First-principles data

With r2SCAN+U, we obtain for Li2FeInO4 (space group I-4m2) a lowest optical phonon frequency at Γ of 126 cm^-1.
Calculations on ScCrO3 (space group Pnma) with r2SCAN+U yield a lowest optical phonon frequency at Γ of 98 cm^-1.